{"compound": "(0001) surface of β-Si3N4 bearing 6.0 NH2 and 6.0 NH per square nanometer", "system": "band of the antisymmetric N-H stretch of hydrogen-bonded NH2 bonded to Si (one mode per cell) at the reacting site after the step N-H* + Hf(NEtMe)4 → N-Hf(NEtMe)3* + HNEtMe, 1.5 nm² supercell", "method": "rev-vdW-DF2", "remark": "such values missed their lab check in r2SCAN+rVV10; the product may have lower forms", "harmonic frequency [cm^-1]": 3461}
{"compound": "diamond cubic Si", "space_group": "Fd-3m", "system": "Sb on Si's site next to interstitial H, charge 0, C3v symmetry, local vibrational mode: the highest of 2, mainly a stretch of Si-H", "method": "HSE06 at r²SCAN's lattice", "harmonic frequency calculated in the 64-atom host supercell with one k-point [cm^-1]": 1703}
{"compound": "amorphous SiO2 with 4.1 OH per nm²", "system": "band of the O-H stretch of hydrogen-bonded OH bonded to Si (one mode per cell) at the reacting site after the step O-H* + O-SiH3* → (O)2SiH2* + H2 (earlier: SiH3(NiPr2) binds at O-H and loses NiPr2 as HNiPr2), 1.5 nm² cell", "method": "r²SCAN+rVV10", "remark": "such values missed their lab check in r2SCAN+rVV10; one small patch, and a learned potential made the glass; the product may have lower forms", "harmonic frequency [cm^-1]": 3716, "vibrational wavenumber in the harmonic approximation with hydrogen exchanged for deuterium [cm^-1]": 2706}